crystal, system, functional, remark, result
C11b MoSi2 with Al substituted on Si sites at the (114)[1-10] symmetric tilt grain boundary, "replacing Si at the most open boundary site, coverage of one solute atom per 0.81 nm²", r²SCAN, not checked against measurements, "solute binding energy relative to a substitutional site in bulk MoSi2, negative if bound -0.03 eV"
"substitutional C on Si sites at the MoSi2(110)/TaN(0001) interface (tetragonal MoSi2, Ta-terminated WC-type TaN)", "areal solute density 1/0.71 nm⁻², commensurate 4:9 surface cells, θ = 0.1°, ε(TaN) = 2.8%, 2.5%", PBEsol, "not checked against measurements; an idealized interface, with no sites tried inside the TaN; the solute relaxes over 1 Å off that site", solute segregation energy to the energetically preferred site from a substitutional site in bulk MoSi2 (negative if bound) -2.31 eV